crystal & system & functional & remark & result \\
\hline
Σ3 (112)[1-10] symmetric tilt grain boundary in fcc Rh & - & LAK + Landauer transport & the same calculation in r2SCAN missed its lab check & specific resistance 0.348 fΩ m²; mean electron reflection probability 44.8 %; Landauer conductance per area 1.288 ×10¹⁵ S/m² \\
a free-standing (110) film of 3 cation layers cut from monoclinic (P21/c) Hf0.5Zr0.5O2 & Hf and Zr in alternate planes, bare & r2SCAN+rVV10 & this method missed its lab check; it may have no barrier to the lower form; only metastable & change from the bulk in the spacing between cation layers 1 and 2 (counted from the face with the higher vacuum level) -5.9 %; change from the bulk in the spacing between cation layers 2 and 3 (counted from the face with the higher vacuum level) -4.9 % \\
a-InGaZnO4 model prepared by cooling at 270 K/ps & O atom (bonded to 3 In and 1 Ga; 2.89 Å from the defect) at an O vacancy holding one H (charge -1; as H on metal; the missing O was bonded to 2 In, 1 Ga and 1 Zn; nearest metals Ga at 1.8 Å, Zn at 1.9 Å, In at 2.3 Å, In at 3.5 Å and In at 3.6 Å) & DFT-r2SCAN & such values missed their lab check; a learned potential made the glass; metals trap two of the electrons, and in HSE06 such forms are almost never as stable as charge +1; includes a lasting rearrangement of the glass & quadrupole coupling C_Q of ¹⁷O 1.79 MHz; field-gradient asymmetry η 0.50 \\
complexation reaction [Sn(OH)4(H2O)2] + NH3 ⇌ [Sn(NH3)(OH)4(H2O)] + H2O in aqueous medium & - & PBE0-D3(BJ)/SMD//B3LYP-D4 with no outer waters & not checked against measurements, and ωB97M-V/SMD's mean absolute error on binding constants is 8.1 log units & log10 of the equilibrium constant at 25 °C 6.2 \\
amorphous Ga2O3 & Ga atom (neighbours O at 1.85, 1.89 and 1.93 Å; H at 1.69 and 1.81 Å; nearest metal Ga at 3.15 Å; 1.57 Å from the defect) at an O vacancy holding two H (charge 0; as two H on metals; the missing O was bonded to 3 Ga; nearest metals Ga at 1.6 Å, Ga at 1.8 Å, Ga at 2.7 Å, Ga at 2.8 Å and Ga at 3.4 Å) & HSE06 on r2SCAN geometries & such values missed their lab check; a learned potential made the glass & quadrupole coupling C_Q of ⁷¹Ga -14.1 MHz; field-gradient asymmetry η 0.30 \\
an O vacancy near the interface of GeO2 on Ge(001) & 4.9 Å into the amorphous GeO2 from interface 2, at a site bonded to 2 Ge & DFT-r2SCAN & one site in one model; not converged with the cell's size; the same calculation in HSE06 missed its lab check & effective correlation energy U (charge +1) -0.03 eV; effective correlation energy U (charge 0) 1.18 eV \\
interstitial H in a non-crystalline In-Ga-Zn mixed oxide (In:Ga:Zn = 3:1:1 by moles of metal) & charge -1 (hydroxyl), O–In bond lengths 2.07 and 2.26 Å, H to next O 1.73 Å & DFT-r2SCAN & a learned potential made the glass; this method's wavenumbers just missed their lab check & harmonic O-H stretch wavenumber 3378 cm-1; O-H bond length 0.983 Å; Bader charge of H 0.60 e \\
one Cs atom on a free-standing graphene monolayer with a divacancy and 4 substitutional O at its rim & - & r2SCAN+rVV10 & not checked against measurements & barrier to pass through the sheet from where it lands 6.17 eV \\